Q: What does r²SCAN give for trigonal Ta₂Si in #164 (ε_biax = -1% in the (10-10) plane)?
A: The unit-cell parameter c is 5.376 Å, the mass density is 12.37 g cm⁻³, the average nearest-neighbor distance is 2.531 Å, the distance from tantalum to the closest atom in its first coordination shell is 2.531 Å, the largest Ta–ligand distance in the first coordination shell is 2.864 Å and the lattice strain perpendicular to the (10-10) planes is 1.630 %.
When unstrained Ta2Si (C16, I4/mcm) is measured, the density is 13.5 g/cm³.

Task: estimate the r²SCAN result for rhombohedral In₂CoNiSb₂ in #160 (ε_biax = +1% in the (10-10) plane).
Answer: unit-cell parameter c 21.63 Å, mass density 8.241 g cm⁻³, average nearest-neighbor distance 2.660 Å, distance from cobalt to the closest atom in its first coordination shell 2.647 Å, largest Co–ligand distance in the first coordination shell 2.680 Å and lattice strain perpendicular to the (10-10) planes -0.897 %

Q: What does PBEsol give for tetragonal CaPtGa₆ in #123 (remark: doubtful)?
A: The unit-cell parameter c is 8.201 Å.

Q: What does r²SCAN give for Ni2Ge in P63/mmc (-1% biaxial strain in the (11-20) plane)?
A: The unit-cell parameter c is 4.981 Å, the mass density is 9.231 g cm⁻³, the average nearest-neighbor distance is 2.355 Å, the distance from germanium to the closest atom in its first coordination shell is 2.287 Å, the largest Ge–ligand distance in the first coordination shell is 2.636 Å and the lattice strain perpendicular to the (11-20) planes is 1.068 %.
Experiment gives unstrained Ni2Ge (NiAs type, P63/mmc) a = 3.95, c = 5.04 Å.

Q: What does HSE06 give for Mg3STe2 in P-3m1 (+2% biaxial strain in the (10-10) plane)?
A: The unit-cell parameter c is 10.07 Å, the mass density is 4.201 g cm⁻³, the average nearest-neighbor distance is 2.799 Å, the distance from tellurium to the closest atom in its first coordination shell is 2.916 Å, the largest Te–ligand distance in the first coordination shell is 2.952 Å and the lattice strain perpendicular to the (10-10) planes is -1.233 %.

Q: What does HSE06 give for rhombohedral ordered Mg₀.₄Zn₀.₆S₀.₂Se₀.₈ in #160 (ε_biax = +0.8% in the (10-10) plane)?
A: The unit-cell parameter c is 50.41 Å, the mass density is 4.112 g cm⁻³, the average nearest-neighbor distance is 2.466 Å, the distance from zinc to the closest atom in its first coordination shell is 2.358 Å, the largest Zn–ligand distance in the first coordination shell is 2.491 Å and the lattice strain perpendicular to the (10-10) planes is -0.682 %.

Task: estimate the r²SCAN result for Ti2NiAu in P4mm (-2.4% biaxial strain in the (100) plane).
Answer: unit-cell parameter c 5.880 Å, mass density 9.834 g cm⁻³, average nearest-neighbor distance 2.610 Å, distance from titanium to the closest atom in its first coordination shell 2.528 Å, largest Ti–ligand distance in the first coordination shell 3.266 Å and lattice strain perpendicular to the (100) planes 3.174 %

Task: estimate the r²SCAN result for rhombohedral LaCuO₃ in #167 (+1.2% [11-20] uniaxial strain) (remark: doubtful: two programs disagree under PBEsol).
Answer: unit-cell parameter c 13.22 Å and largest La–ligand distance in the first coordination shell 2.873 Å
As measured, unstrained LaCuO3 (trigonal, R-3c) has a = 5.499, c = 13.217 Å.

Q: What does PBEsol give for WC-type NbN (ε_biax = -1% in the (10-10) plane)?
A: The unit-cell parameter c is 2.828 Å, the mass density is 8.447 g cm⁻³, the average nearest-neighbor distance is 2.201 Å, the distance from niobium to the closest atom in its first coordination shell is 2.201 Å, the largest Nb–ligand distance in the first coordination shell is 2.211 Å and the lattice strain perpendicular to the (10-10) planes is 0.630 %.
As measured, unstrained NbN (WC type, P-6m2) has a = 2.95, c = 2.772 Å (N-deficient, NbN0.80-NbN0.90). As measured, unstrained NbN (cubic, Fm-3m) has a density of 8.36 g/cm³ (theoretical density).

Task: estimate the r²SCAN result for GeSi6C in R3m (+1.6% uniaxial strain along [1-100]).
Answer: unit-cell parameter c 36.41 Å, mass density 2.869 g cm⁻³, average nearest-neighbor distance 2.196 Å, distance from carbon to the closest atom in its first coordination shell 1.899 Å, largest C–ligand distance in the first coordination shell 1.899 Å and strain averaged over the two transverse directions -0.323 %

Task: estimate the r²SCAN result for hexagonal LiNbO₂ in #194 (-2% [11-20] uniaxial strain).
Answer: unit-cell parameter c 10.46 Å, mass density 5.819 g cm⁻³, average nearest-neighbor distance 2.096 Å, distance from niobium to the closest atom in its first coordination shell 2.122 Å, largest Nb–ligand distance in the first coordination shell 2.145 Å and strain averaged over the two transverse directions 0.394 %
When unstrained LiNbO2 (hexagonal, P63/mmc) is measured, a = 2.906, c = 10.447 Å (X-ray powder diffraction).

Task: estimate the r²SCAN result for tetragonal FeCo₂AlC in #123 (ε_biax = +2% in the (100) plane).
Answer: unit-cell parameter c 3.799 Å, mass density 6.519 g cm⁻³, average nearest-neighbor distance 2.039 Å, distance from cobalt to the closest atom in its first coordination shell 1.859 Å, largest Co–ligand distance in the first coordination shell 1.917 Å and lattice strain perpendicular to the (100) planes -1.075 %

Task: estimate the r²SCAN result for trigonal ordered Ge₀.₁₂₅Si₀.₈₇₅ in #156 (ε_biax = -1% in the (10-10) plane).
Answer: unit-cell parameter c 12.60 Å, mass density 2.783 g cm⁻³, average nearest-neighbor distance 2.347 Å, distance from germanium to the closest atom in its first coordination shell 2.361 Å, largest Ge–ligand distance in the first coordination shell 2.392 Å and lattice strain perpendicular to the (10-10) planes 0.444 %

Task: estimate the r²SCAN result for tetragonal Sc₂S in #129 (ε_biax = +1.5% in the (100) plane).
Answer: unit-cell parameter c 9.312 Å, mass density 3.231 g cm⁻³, average nearest-neighbor distance 2.559 Å, distance from scandium to the closest atom in its first coordination shell 2.551 Å, largest Sc–ligand distance in the first coordination shell 2.598 Å and lattice strain perpendicular to the (100) planes -1.121 %

Q: What does HSE06 give for rhombohedral BaB₂HfO₆ in #148 (+2% [11-20] uniaxial strain)?
A: The unit-cell parameter c is 16.98 Å, the mass density is 5.460 g cm⁻³, the average nearest-neighbor distance is 1.584 Å, the distance from boron to the closest atom in its first coordination shell is 1.368 Å, the largest B–ligand distance in the first coordination shell is 1.373 Å and the strain averaged over the two transverse directions is -0.745 %.

Task: estimate the r²SCAN result for NaCuHgSnSe4 in I-4 (+1.2% biaxial strain in the (110) plane).
Answer: unit-cell parameter c 12.88 Å, mass density 5.391 g cm⁻³, average nearest-neighbor distance 2.537 Å, distance from mercury to the closest atom in its first coordination shell 2.711 Å, largest Hg–ligand distance in the first coordination shell 2.715 Å and lattice strain perpendicular to the (110) planes -1.008 %